Computed values

Within ωB97X-D3(BJ), the reactant complex of the gas-phase protolysis ScCp3 + N2H4 → Sc(NH2NH)Cp2 + CpH (singlet) is found to have a H-C bond distance (bond that forms during the reaction) of 2.17 Å and a Mayer bond order of the H–C bond formed in the reaction of 0.10.
The reaction Zr(OiPr)* + F* + iPrOH(g) → Zr(OiPr)2* + HF(g) at the added Zr atom (originally bonded to 6 F) on β-ZrF$_4$(100) slab with one ZrF$_4$ unit added (1.54 nm² cell) was studied in RPBE//r2SCAN+rVV10 (remark: not checked against measurements; a state may be metastable), where its reaction energy of the ligand's uptake equals 0.30 eV.
Within PBEsol, the band of the scissor of CH2 bonded to C and N (mixed with the antisymmetric deformation of CH3 bonded to C; the higher in wavenumber of 2 such; one mode per cell) at the reacting site before the step O-H* + (O)2Hf(NEtMe)2* → (O)3Hf(NEtMe)* + HNEtMe (earlier: Hf(NEtMe)4 binds at O-H and loses NEtMe as HNEtMe, then the grafted group loses NEtMe as HNEtMe to another O-H) on amorphous SiO2 with 4.1 OH per nm² (1.5 nm² cell) (remark: not checked against measurements; one small patch, and a learned potential made the glass) is found to have an infrared intensity I$_⊥$ (per cell, field perpendicular to the surface plane) of 1.5 km/mol.
Within harmonic transition-state theory on r2SCAN+rVV10//rev-vdW-DF2, the reaction Si3H8* → SiH3SiH2* + SiH3* on Ni/Si-terminated NiSi(111) precovered with 2.6 PF3 per nm² (1.16 nm² cell) (remark: the same calculation in rev-vdW-DF2 missed its lab check on clean surfaces' barriers; the layer rearranges into a higher form than its reference, and a lower one may exist; a lower path, on which other bonds change too, may exist) is found to have a log10 k$_b$ (s⁻¹ per site, unit coverages) at 300 °C of -9.4 and a common logarithm of the reaction probability per surface collision from the gas phase at 300 °C, layer blocking not included of -9.5.
The reaction O-Zr(NMe2)3* + H2O → O-Zr(NMe2)2(OH)* + HNMe2 (co-reactant's ligand exchange; following O-H* + Zr(NMe2)4 → O-Zr(NMe2)3* + HNMe2; the grafted Zr is bonded to one O and two OH of the surface) on hydroxylated α-Al$_2$O$_3$(0001) slab carrying 15.3 bridging OH groups per square nanometre (1.37 nm² cell) was studied in r2SCAN+rVV10 (remark: this method missed its lab check on barriers; a lower path may exist), where its activation barrier from an intermediate equals 0.46 eV, its E(TS) − E(separated reactants) equals -0.43 eV, its ΔE‡_rev (from an intermediate) equals 0.61 eV and its overall energy barrier including desorption (largest rise from any state to a subsequent one) equals 0.54 eV.
interstitial Si near the interface of Si4O5N2 on Si(001) (4.4 Å into the amorphous Si4O5N2 from interface 1, bonded to 1 N + 1 O at charge +2, bonded to 1 H + 1 N + 1 O + 1 Si at charge 0) was studied in TASK (remark: one site in one model; one charge is only metastable; the same calculation in HSE06 missed its lab check), where its Fermi energy relative to the Si VBM at which charge states +2 and +1 are equally stable equals -0.56 eV.
An O atom (of a hydroxyl; neighbours Ga at 1.85 Å (which has 4 O), Ga at 2.14 Å (5 O); H at 0.992 Å; 0.99 Å from the defect) at interstitial H (charge +1; as a hydroxyl; nearest metals Ga at 2.3 Å, Ga at 2.6 Å, In at 2.8 Å, In at 3.1 Å and In at 3.1 Å) in amorphous phase of InGaZnO$_4$ (3 K/ps quench) (1 eV broadening, energy scale calibrated to ZnO's measured peak) was studied in r2SCAN with half a core hole (remark: such values missed their lab check; a learned potential made the glass), where its X-ray absorption onset E$_{onset}$ at the O K edge (0.25 Mb criterion) equals 533.47 eV, its absorption-weighted mean photon energy ⟨E⟩ at the O K edge from 528 to 548 eV equals 540.34 eV, its E$_{peak}$ (O K-edge XAS, peak 1 of 2) equals 535.1 eV and its energy position of oxygen K-edge XANES peak 2 of 2 equals 540.7 eV.
Within r2SCAN, an interstitial O atom near the interface of a HfO$_2$ layer on Ge(001) (7.2 Å into the Ge from interface 2, the lower (001) face of Ge against HfO2, bonded to 2 Ge at charge 0, Fermi level at the VBM of Ge, against O2 molecules) (remark: one site in one model; not checked against measurements) is found to have a defect formation energy in charge state 0 of -1.40 eV.